First-principles data

Be-substituted rocksalt MgO (4 Be_Mg per 16-f.u. cell), one special quasirandom structure, (111) film biaxially strained by +1%, space group P1, pseudocubic a ≤ b ≤ c
functional: GGA-PBEsol
remark: not checked against measurements; for one orientation of the dopants; includes local shifts around the defects
site-averaged Mg polar displacement δa: 0.048 Å
average polar shift of Mg in the b direction: 0.055 Å
polar displacement parallel to c averaged over magnesium sites: 0.076 Å
ionic contribution to the polarization based on formal charges: 52.0 μC cm⁻²